compound	symmetry	theory	remark	Hf₅N₅O₂–Hf₅N₅S₂ mixing energy (C2/m endmembers as reference) [meV atom⁻¹]
Hf5 N5 O1 S1	Cm, #8	SCAN	doubtful: it includes the strain energy of another functional's geometry	45.02